r2SCAN gives the Rh-Pd-Ga compound Rh5PdGa4 (space group No. 123) a Ga 4p electron count per atom (filled states) of 2.0 and an occupied Ga 4p band centre relative to E_F of -4.62 eV.
r2SCAN gives Y3SbP2 (space group P-3m1) an Y 4d electron count per atom (filled states) of 1.9, a Sb 5s electron count per atom (filled states) of 1.5, an occupied Sb 5s band centre relative to E_F of -8.91 eV, a Sb 5p electron count per atom (filled states) of 3.8, an occupied Sb 5p band centre relative to E_F of -1.99 eV and a P 3p electron count per atom (filled states) of 4.0.
r2SCAN gives Na2AgPtO4 (space group P2/m) an Ag 4d electron count per atom (filled states) of 9.5, a mean energy of the filled silver 4d states measured from the valence band edge of -3.90 eV, a Pt 5d electron count per atom (filled states) of 7.6, a mean energy of the filled platinum 5d states measured from the valence band edge of -4.22 eV, an O 2p electron count per atom (filled states) of 5.0 and a mean energy of the filled oxygen 2p states measured from the valence band edge of -3.82 eV.
r2SCAN predicts that the Sc-Ga-Al compound Sc3Ga2Al (space group No. 123) has a Sc 3d electron count per atom (filled states) of 2.0, an occupied Sc 3d band centre relative to E_F of -1.99 eV, a Ga 4s electron count per atom (filled states) of 1.2, an occupied Ga 4s band centre relative to E_F of -6.85 eV, a Ga 4p electron count per atom (filled states) of 2.4 and an occupied Ga 4p band centre relative to E_F of -2.79 eV.
r2SCAN predicts that the Mo-Ni-Rh compound MoNi2Rh (space group No. 25) has a Mo 4d electron count per atom (filled states) of 5.2, an occupied Mo 4d band centre relative to E_F of -3.32 eV, a Ni 3d electron count per atom (filled states) of 8.8, an occupied Ni 3d band centre relative to E_F of -2.18 eV, a Rh 4d electron count per atom (filled states) of 8.2 and an occupied Rh 4d band centre relative to E_F of -3.45 eV.
r2SCAN gives the Ta-V-Pt compound Ta3V3Pt2 (space group No. 155) a Ta 5d electron count per atom (filled states) of 4.1, an occupied Ta 5d band centre relative to E_F of -2.65 eV, a V 3d electron count per atom (filled states) of 3.9, an occupied V 3d band centre relative to E_F of -1.71 eV, a Pt 5d electron count per atom (filled states) of 8.7 and an occupied Pt 5d band centre relative to E_F of -4.75 eV.
r2SCAN+rVV10 predicts that InAl4Sb5 (space group Imm2) has a Sb 5p electron count per atom (filled states) of 3.6 and a mean energy of the filled antimony 5p states measured from the valence band edge of -2.64 eV.
r2SCAN+U gives MnBPO4(OH)2 (space group No. 154) a P 3p electron count per atom (filled states) of 1.1, a mean energy of the filled phosphorus 3p states measured from the valence band edge of -6.43 eV, an O 2p electron count per atom (filled states) of 5.0 and a mean energy of the filled oxygen 2p states measured from the valence band edge of -4.26 eV.
r2SCAN gives the Ni-Ga-Al compound Ni4GaAl3 (space group No. 123) a Ni 3d electron count per atom (filled states) of 9.0, an occupied Ni 3d band centre relative to E_F of -2.36 eV, a Ga 4s electron count per atom (filled states) of 1.1, an occupied Ga 4s band centre relative to E_F of -7.92 eV, a Ga 4p electron count per atom (filled states) of 2.4 and an occupied Ga 4p band centre relative to E_F of -4.76 eV.
r2SCAN predicts that Y3Rh7P4 (yttrium rhodium phosphide) (space group No. 12) has an Y 4d electron count per atom (filled states) of 2.1, an occupied Y 4d band centre relative to E_F of -3.21 eV, a Rh 4d electron count per atom (filled states) of 8.3, an occupied Rh 4d band centre relative to E_F of -2.95 eV, a P 3p electron count per atom (filled states) of 3.5 and an occupied P 3p band centre relative to E_F of -4.97 eV.
r2SCAN+U gives Sr2LaFe2O7 (strontium lanthanum iron oxide) (space group No. 139) an O 2p electron count per atom (filled states) of 5.1 and an occupied O 2p band centre relative to E_F of -3.14 eV.
r2SCAN predicts that La2ScHfAs4 (lanthanum scandium hafnium arsenide) (space group No. 10) has a La 5d electron count per atom (filled states) of 2.1, a La 4f electron count per atom (filled states) of 0.2, an occupied La 4f band centre relative to E_F of -2.07 eV, a Sc 3d electron count per atom (filled states) of 1.7, an occupied Sc 3d band centre relative to E_F of -2.57 eV and a Hf 5d electron count per atom (filled states) of 2.8.
r2SCAN gives MgCu4Ge (magnesium copper germanide) (space group No. 216) a Cu 3d electron count per atom (filled states) of 9.8, an occupied Cu 3d band centre relative to E_F of -3.12 eV, a Ge 4s electron count per atom (filled states) of 1.7, an occupied Ge 4s band centre relative to E_F of -8.42 eV, a Ge 4p electron count per atom (filled states) of 3.6 and an occupied Ge 4p band centre relative to E_F of -3.50 eV.
r2SCAN gives MgCu6In (space group Amm2) a Cu 3d electron count per atom (filled states) of 9.8, an occupied Cu 3d band centre relative to E_F of -3.25 eV, an In 5s electron count per atom (filled states) of 1.3, an occupied In 5s band centre relative to E_F of -6.76 eV, an In 5p electron count per atom (filled states) of 3.1 and an occupied In 5p band centre relative to E_F of -3.81 eV.
r2SCAN+rVV10 gives Hf3Bi2Te2 (hafnium bismuth telluride) (space group No. 12) a Te 5s electron count per atom (filled states) of 1.7, an occupied Te 5s band centre relative to E_F of -11.86 eV, a Te 5p electron count per atom (filled states) of 4.4 and an occupied Te 5p band centre relative to E_F of -3.51 eV.
r2SCAN predicts that Ce5PrN6 (cerium praseodymium nitride) (space group No. 12) has a N 2p electron count per atom (filled states) of 3.9 and an occupied N 2p band centre relative to E_F of -2.83 eV.
r2SCAN+rVV10 predicts that AgCuZnGeTe4 (space group No. 82) has a Ge 4s electron count per atom (filled states) of 1.5, an occupied Ge 4s band centre relative to E_F of -9.77 eV, a Ge 4p electron count per atom (filled states) of 2.4, a Te 5s electron count per atom (filled states) of 1.8, an occupied Te 5s band centre relative to E_F of -11.76 eV and a Te 5p electron count per atom (filled states) of 4.6.
r2SCAN predicts that Rb2MnIr3O12 (rubidium manganese iridium oxide) (space group No. 166) has an O 2p electron count per atom (filled states) of 4.8 and an occupied O 2p band centre relative to E_F of -3.60 eV.
r2SCAN predicts that Sr2BiOsO6 (space group C2/m) has a Bi 6s electron count per atom (filled states) of 1.7, a mean energy of the filled bismuth 6s states measured from the valence band edge of -8.86 eV, a Bi 6p electron count per atom (filled states) of 1.3, a mean energy of the filled bismuth 6p states measured from the valence band edge of -5.20 eV, an Os 5d electron count per atom (filled states) of 5.3 and a mean energy of the filled osmium 5d states measured from the valence band edge of -4.30 eV.
r2SCAN+rVV10 gives Rb6AuBr3Cl2 (space group No. 12) a Rb 4p electron count per atom (filled states) of 6.0, a mean energy of the filled rubidium 4p states measured from the valence band edge of -9.67 eV, an Au 5d electron count per atom (filled states) of 10, a mean energy of the filled gold 5d states measured from the valence band edge of -1.05 eV, a Br 4p electron count per atom (filled states) of 5.8 and a mean energy of the filled bromine 4p states measured from the valence band edge of -1.35 eV.
r2SCAN+rVV10 gives C15H18N2O2 (space group No. 1) a N 2p electron count per atom (filled states) of 3.7 and a mean energy of the filled nitrogen 2p states measured from the valence band edge of -5.87 eV.
r2SCAN predicts that Zr2Ti2SbAs (space group I4mm) has a Sb 5p electron count per atom (filled states) of 3.7, an occupied Sb 5p band centre relative to E_F of -3.92 eV, an As 4s electron count per atom (filled states) of 1.5, an occupied As 4s band centre relative to E_F of -12.04 eV, an As 4p electron count per atom (filled states) of 3.8 and an occupied As 4p band centre relative to E_F of -4.18 eV.
r2SCAN gives PuPt2In7 (space group I4/mmm) a Pu 6d electron count per atom (filled states) of 2.7, an occupied Pu 6d band centre relative to E_F of -2.45 eV, a Pu 5f electron count per atom (filled states) of 5.4, an occupied Pu 5f band centre relative to E_F of -0.86 eV, a Pt 5d electron count per atom (filled states) of 9.1 and an occupied Pt 5d band centre relative to E_F of -3.42 eV.
r2SCAN predicts that RhPdSb4 (space group P21/c) has a Sb 5p electron count per atom (filled states) of 3.2 and an occupied Sb 5p band centre relative to E_F of -2.89 eV.
r2SCAN+rVV10 gives RbTlSb (rubidium thallium antimonide) (space group No. 12) a Rb 4p electron count per atom (filled states) of 6.0, an occupied Rb 4p band centre relative to E_F of -12.34 eV, a Tl 6s electron count per atom (filled states) of 1.7, an occupied Tl 6s band centre relative to E_F of -5.89 eV, a Tl 6p electron count per atom (filled states) of 1.6 and a Sb 5s electron count per atom (filled states) of 1.6.
r2SCAN predicts that the La-Zr-Cu compound LaZr2Cu (space group No. 99) has a Cu 3d electron count per atom (filled states) of 9.6 and an occupied Cu 3d band centre relative to E_F of -3.41 eV.
r2SCAN predicts that the Ti-Ta-Nb compound Ti3Ta2Nb2 (space group No. 12) has a Ti 3d electron count per atom (filled states) of 2.8, an occupied Ti 3d band centre relative to E_F of -1.17 eV, a Ta 5d electron count per atom (filled states) of 4.1, an occupied Ta 5d band centre relative to E_F of -1.65 eV, a Nb 4d electron count per atom (filled states) of 4.5 and an occupied Nb 4d band centre relative to E_F of -1.60 eV.
r2SCAN predicts that the Zr-Rh-Zn compound Zr2Rh2Zn (space group No. 71) has a Zr 4d electron count per atom (filled states) of 3.0, an occupied Zr 4d band centre relative to E_F of -2.44 eV, a Rh 4d electron count per atom (filled states) of 8.4, an occupied Rh 4d band centre relative to E_F of -2.99 eV, a Zn 3d electron count per atom (filled states) of 9.9 and an occupied Zn 3d band centre relative to E_F of -7.32 eV.
r2SCAN predicts that RaSrLuBiO6 (space group Pc) has a Bi 6p electron count per atom (filled states) of 1.1, a mean energy of the filled bismuth 6p states measured from the valence band edge of -3.80 eV, an O 2p electron count per atom (filled states) of 5.1 and a mean energy of the filled oxygen 2p states measured from the valence band edge of -1.57 eV.
r2SCAN predicts that Sr2AuZn4Ge3 (strontium gold zinc germanide) (space group No. 115) has an Au 5d electron count per atom (filled states) of 9.7, an occupied Au 5d band centre relative to E_F of -4.76 eV, a Zn 3d electron count per atom (filled states) of 10, an occupied Zn 3d band centre relative to E_F of -7.64 eV, a Ge 4s electron count per atom (filled states) of 1.7 and an occupied Ge 4s band centre relative to E_F of -8.64 eV.
r2SCAN predicts that GaAl2 (space group Pnma) has a Ga 4s electron count per atom (filled states) of 1.2, an occupied Ga 4s band centre relative to E_F of -5.75 eV, a Ga 4p electron count per atom (filled states) of 2.1, an occupied Ga 4p band centre relative to E_F of -4.45 eV, an Al 3p electron count per atom (filled states) of 1.9 and an occupied Al 3p band centre relative to E_F of -4.73 eV.
r2SCAN+U+rVV10 gives K4VBr6 (potassium vanadium bromide) (space group No. 167) a K 3p electron count per atom (filled states) of 6.0, a mean energy of the filled potassium 3p states measured from the valence band edge of -13.22 eV, a V 3d electron count per atom (filled states) of 3.6, a mean energy of the filled vanadium 3d states measured from the valence band edge of -0.68 eV, a Br 4p electron count per atom (filled states) of 5.7 and a mean energy of the filled bromine 4p states measured from the valence band edge of -2.48 eV.